DFT results

second transition state in the aqueous cleavage of the Si-H bond of SiH3-H by HF2⁻, 3 further explicit waters, etchant at 1 mol/L, associative path; at this point: Si-H breaks and H transfer; ωB97M-V/SMD//B3LYP-D4; bond order (Wiberg) of the Si–H linkage to the departing fragment 0.39; IAO partial charge of the central Si 0.89 e; IAO partial charge of the leaving hydrogen atom -0.26 e
amorphous HfO2 with 6.7 OH per nm², reaction O-H* + Hf(NMe2)4 → O-Hf(NMe2)3* + HNMe2 (Hf(NMe2)4 = tetrakis(dimethylamido)hafnium) at a full inhibitor layer of (dimethylamino)trimethylsilane (bound by SiMe3(NMe2) + H* → SiC3H9* + C2H7N; 2.5 per nm²), less one molecule per cell,, 1.19 nm² cell; optB88-vdW//r2SCAN+rVV10 (remark: not checked against measurements; one patch of a glass that a learned potential made); ΔE, separated reactants → adsorbed products -1.58 eV; energy of the separated products relative to the separated reactants -1.53 eV
gaseous ReOF3, name: trifluorooxorhenium; binary-encounter-Bethe (BEB) theory on Hartree-Fock orbitals with an ωB97M-V threshold (remark: not checked against measurements; Hartree-Fock's electronic state may differ from DFT's); Maxwellian electron-impact ionization rate coefficient at Te = 2 eV 3.6e-17 m³/s; Maxwellian electron-impact ionization rate coefficient at Te = 3 eV 4e-16 m³/s; Maxwellian electron-impact ionization rate coefficient at Te = 5 eV 3.9e-15 m³/s; Maxwellian electron-impact ionization rate coefficient at Te = 10 eV 3.1e-14 m³/s
reaction Ir(EtCp)(cod)(g) + 15 NH3(g) → Ir(s) + 15 HCN(g) + 51/2 H2(g), cod: 1,5-cyclooctadiene; rev-vdW-DF2 (remark: this method missed its lab check, putting depositions too far uphill); ΔE_elec of reaction 32.77 eV; reaction free energy at 200 °C with each gas at 1 bar 10.90 eV; reaction free energy at 300 °C with each gas at 1 bar 7.57 eV; reaction free energy at 400 °C with each gas at 1 bar 4.18 eV
amorphous gallium zinc oxide with an atomic Ga:Zn ratio of 1:2, Zn atom (neighbours O at 1.96, 1.99, 2.01 and 2.04 Å; nearest metal Zn at 2.69 Å; 4.57 Å from the defect) at an O vacancy (charge +1; the missing O was bonded to 1 Ga and 2 Zn; nearest metals Zn at 1.4 Å, Ga at 1.8 Å, Zn at 3.0 Å, Zn at 3.3 Å and Ga at 3.4 Å); DFT-r2SCAN (remark: a learned potential made the glass; this form is never the stable one in HSE06); atomic s spin population ρs in the PAW sphere 0.005 electrons; p-orbital spin population in the atom's PAW sphere 0.003 electrons; spin-up minus spin-down d occupation in the atom's PAW sphere 0.000 electrons
Al2O3/Al0.25Ga0.75N(0001), O atom (bonded to 3 Al at 1.74 to 1.97 Å; 1.1 Å from the defect's centre; 4.7 Å into the amorphous Al2O3 from the interface at the N face (000-1) of Al0.25Ga0.75N) at an O vacancy (charge +2; 3.9 Å into the amorphous Al2O3 from the interface at the N face (000-1) of Al0.25Ga0.75N) in a stack; PBEsol ΔSCF on HSE06 geometries (remark: atoms' shifts narrowly missed their lab check; one small model of the interface; the glass has partly ordered; includes a wider rearrangement of the stack; atoms move off their sites); ΔEB(O 1s) relative to the same atom in the defect-free system 1.15 eV; O 1s binding-energy shift excluding final-state screening, vs. the same atom with no defect 1.12 eV; final-state term of ΔEB(O 1s) relative to the same atom in the defect-free model 0.03 eV
amorphous Si3N4 with 4.3 NH2 and 4.3 NH per nm², (cyclopentadienyl)tris(dimethylamido)hafnium adsorbed on a full inhibitor layer of butanal (bound by butanal → C4H8O*; 0.9 per nm²), 1.16 nm² cell; optB88-vdW//r2SCAN+rVV10 (remark: not checked against measurements; one patch of a glass that a learned potential made; the slab has a lower form); adsorption energy of the intact molecule, negative when bound -1.39 eV
polar orthorhombic (Pca21) Hf0.5Zr0.5O2 with Ga on 6.25% of the cation sites and compensating vacancies on 1.56% of the O sites, (111) epitaxial film, biaxial strain of +2%, alloy modelled by one Hf15Zr15Ga2O63 SQS, spatially uniform switching by oxygen transit through the metal planes, via Pbcm; DFT-PBEsol (remark: not checked against measurements); energy barrier to polarisation reversal, ΔEb 159.2 meV per formula unit; ΔE(reversed − initial), same dopant site occupancy 11.5 meV per formula unit; Ps along c (ΔP/2) 74.0 μC/cm2
a-InGaZnO4 (low density, 5.53 g/cc), O atom (bonded to 2 In and 1 Ga; 2.72 Å from the defect) at an O vacancy holding two H (charge +2; as one H on metal and a hydroxyl; the missing O was bonded to 4 In; nearest metals In at 2.3 Å, In at 2.3 Å, In at 2.3 Å, In at 2.6 Å and Ga at 3.6 Å); LAK on r2SCAN geometries (remark: such values missed their lab check; a learned potential made the glass); ¹⁷O quadrupole coupling constant (C_Q) 4.79 MHz
rutile TiO2 with 2 Ti replaced by Al and 2 interstitial hydrogen in a supercell of 8 formula units, energetically preferred among sampled configurations, mechanically free, P1 structure; r2SCAN+rVV10 (remark: not checked against measurements); calculated band gap Eg 2.78 eV
(10-10)-cut slab of B4 (wurtzite, P63mc) AlN with 6 cationic layers and vacuum on both sides, 2×1 surface unit cell, area 31 Å², H2O adsorbed on both sides, 4 on each; r2SCAN+rVV10 (remark: not checked against measurements); diagonal component of the surface stress tensor along the 6.20 Å cell edge (tension positive) 0.76 N/m; surface stress in the in-plane direction orthogonal to the 6.20 Å edge of the surface cell (positive values tensile) 0.26 N/m; magnitude of the surface stress fxy (x along the 6.20 Å cell edge) 0.00 N/m
amorphous Ga-Zn oxide (Ga:Zn = 1:1), H atom (neighbours Zn at 1.68 Å (which has 3 O), Ga at 2.08 Å (4 O); nearest O at 2.41 and 2.53 Å; H at 1.52 Å) with the most spin in its sphere at an O vacancy holding two H (charge +1; as two H on metals; the missing O was bonded to 2 Ga and 1 Zn; nearest metals Ga at 2.0 Å, Zn at 2.0 Å, Ga at 2.4 Å, Zn at 3.1 Å and Ga at 3.2 Å); DFT-r2SCAN (remark: a learned potential made the glass; the structure isn't a minimum in HSE06; this form is never the stable one in HSE06); one-third of the trace of the ¹H hyperfine tensor 598 MHz; principal ¹H hyperfine coupling constant of least magnitude 594 MHz; principal value of A(¹H) with the second-largest magnitude 598 MHz; largest-magnitude eigenvalue of the ¹H hyperfine matrix 602 MHz
gaseous ReO2Cl2, name: dichlorodioxorhenium; ωB97M-V//ωB97X-D3(BJ); Re 5d contribution to the orbital occupied by the extra electron at the optimized anion geometry 65 %; Cl 3p contribution to the orbital occupied by the extra electron at the optimized anion geometry 17 %; O 2p contribution to the orbital occupied by the extra electron at the optimized anion geometry 10 %; Re 6s contribution to the orbital occupied by the extra electron at the optimized anion geometry 5 %; r_rms (added-electron orbital, anion at its optimized geometry) 1.6 Å
HfCp2Cl2 adsorbed on dried amorphous SiO2, with strained, exposed Si and 1.4 free OH per nm², 0.69 intact molecules per nm²; r2SCAN+rVV10 (remark: one small patch, and a learned potential made the glass; the surface is metastable, as it has a lower form); surface deformation energy 2.57 eV; adsorbate preparation energy 1.25 eV; interaction energy between the distorted adsorbate and distorted surface -4.97 eV; nonlocal vdW term of the adsorption energy -0.57 eV
bare Cu(111) surface, ordered monolayer of the phosphonic acid C10H6F17O3P (R-PO(OH)2 → RPO3H* + ½ H2, R = 1H,1H,2H,2H-perfluorodecyl), areal density 2.6 nm⁻², 1-molecule supercell; r2SCAN+rVV10 on rev-vdW-DF2 geometries (remark: not checked against measurements); grafting energy per molecule from the vapour onto the ungrafted surface (favourable when negative) -1.86 eV; bare-substrate work function 4.97 eV
amorphous indium gallium oxide with an atomic In:Ga ratio of 1:1, In atom (bonded to 5 O at 2.01 to 2.44 Å), pristine structure from quench run 1; r2SCAN with semicore states (remark: such values missed their lab check, which had only other elements; a learned potential made the glass); nuclear quadrupole interaction constant C_Q(¹¹⁵In) -189 MHz